single V atom on freestanding pristine monolayer GaSe was studied in rev-vdW-DF2 on r2SCAN+rVV10 geometries (remark: not checked against measurements; the highest hop lies on one face, not in the crossing), where its barrier to pass through the sheet from its deepest site equals 1.52 eV.